Computed values

At the r2SCAN level, AlSb (F-43m) with 6.25% of the Al atoms replaced by C (1.1×10²¹ cm⁻³) (periodically arranged neutral impurities, cell dimensions from r2SCAN+rVV10 for the undoped crystal, no spin-orbit interaction) (remark: not checked against measurements) shows a magnetic moment per dopant of 0.43 μB, a magnetic moment on C of 0.05 μB and a magnetic moment on C's neighbors of 0.13 μB.
According to TASK on r2SCAN+rVV10 geometries, 2H-MoSe2 (P63/mmc) with F on 1% of the Se sites (3.2×10²⁰ cm⁻³) (bulk layered crystal, periodic array of neutral dopants, at the undoped r2SCAN+rVV10 lattice, site symmetry m, no spin-orbit coupling) (remark: not checked against measurements; another form is close in energy, and other methods may prefer it) has a magnetic moment per dopant of 1 μB, a magnetic moment on F of 0.04 μB and a magnetic moment on F's neighbors of 1.07 μB.
At the r2SCAN on r2SCAN+rVV10 geometries level, P-3m1 HfS₂ doped with 1.7×10^21 cm^-3 V on Hf sites (11.1% substitution) (bulk layered material, ordered neutral dopants, lattice constants fixed at pristine r2SCAN+rVV10 values, SOC neglected) (remark: not checked against measurements) shows a magnetic moment per dopant of 1.01 μB, a magnetic moment on V of 1.22 μB and a magnetic moment on V's neighbors of -0.17 μB.
At the LAK on r2SCAN geometries level, cubic BN (F-43m) with Ge on 6.25% of the N sites (5.3×10²¹ cm⁻³) (periodic array of neutral dopants, at the undoped r2SCAN lattice, site symmetry -43m, no spin-orbit coupling) (remark: not checked against measurements; another form is close in energy, and other methods may prefer it; its carriers are neither clearly free nor bound) shows a magnetic moment per dopant of 1 μB, a magnetic moment on Ge of 0.33 μB and a magnetic moment on Ge's neighbors of 0.24 μB.
At the LAK on r2SCAN geometries level, anatase TiO₂ (I41/amd) with a 6.25% W fraction on the Ti sublattice (1.8×10²¹ cm⁻³) (periodically doped with neutral impurities, r2SCAN cell parameters from before doping, excluding SOC) (remark: not checked against measurements) shows a magnetic moment per dopant of 0.97 μB, a magnetic moment on W of 0.49 μB and a magnetic moment on W's neighbors of -0.03 μB.
At the LAK on r2SCAN geometries level, N-substituted Si₃Ge (P-4m2, 1.56% of Ge atoms replaced, dopant density 1.9×10²⁰ cm⁻³) (chemically ordered alloy, neutral supercell dopants, host r2SCAN lattice constants, m site symmetry, SOC neglected) (remark: not checked against measurements; another form is close in energy, and other methods may prefer it) shows a magnetic moment per dopant of 1 μB, a magnetic moment on N of 0.06 μB and a magnetic moment on N's neighbors of 0.26 μB.
According to TASK on r2SCAN geometries, Pb-doped GaAs (F-43m, 3.4×10²⁰ cm⁻³, 1.56% of Ga sites substituted) (periodically doped with neutral impurities, r2SCAN cell parameters from before doping, excluding SOC) (remark: not checked against measurements) has a magnetic moment per dopant of 0.86 μB, a magnetic moment on Pb of 0.14 μB and a magnetic moment on Pb's neighbors of 0.36 μB.
At the LAK on r2SCAN geometries level, Zr-doped GaAs (F-43m, 6.9×10²⁰ cm⁻³, 3.12% of Ga sites substituted) (periodically doped with neutral impurities, r2SCAN cell parameters from before doping, excluding SOC) (remark: not checked against measurements) shows a magnetic moment per dopant of 1 μB, a magnetic moment on Zr of 0.55 μB and a magnetic moment on Zr's neighbors of -0.06 μB.